crystal; symmetry; theory; result
FeCoSi; P-3m1; DFT (r2SCAN); "√⟨v_F²⟩ 6.64 10⁵ m/s; ωp (E ∥ a) 5.13 eV; ωp,b 5.13 eV; ωp (E ∥ c) 3.75 eV"
(001) NaPbBi2 surface; Cmm2; DFT (r2SCAN); surface energy per unit area 0.32 J/m2